Compound & Space group & System & Method & Result \\
\hline
AlCaGa$_{2}$Zn & I$\bar{4}$m2, tetragonal & - & BEEF-vdW & calculated band gap 0.00 eV \\
MgGeN2 & R-3m & - & PET-OMAD-S (machine-learned potential) & mean lattice thermal conductivity at 300 K 20.29 W/(m K); lattice thermal conductivity across the c axis at 300 K 21.75 W/(m K); lattice thermal conductivity along the c axis at 300 K 17.39 W/(m K); mean lattice thermal conductivity at 300 K with a single isotope of each element 21.50 W/(m K) \\
Zr2In & I4/mmm & - & LDA+SOC & calculated band gap 0.00 eV \\
InN$_{3}$Sc$_{2}$ & P$\bar{3}$m1, trigonal & -1.2% biaxial strain in the (0001) plane & r2SCAN & energy relative to the unstrained cell 5.493 meV/atom; mean in-plane stress, positive in tension -5.947 GPa \\